Calculations on NbW3S8 (Pm, No. 6) with r2SCAN+D3(BJ) yield a density of electronic states g(E) within roughly 0.4 eV on either side of the Fermi level of 0.262 states/eV per atom.